Computed values

formula & theory & remark & valence-band edge of the bottom layer above that of the top layer [eV] \\
\hline
bilayer with HfSSe on top of HfNBr & r2SCAN+rVV10 with HSE06 band edges & this method failed a lab check: barrier for holes & -0.784 \\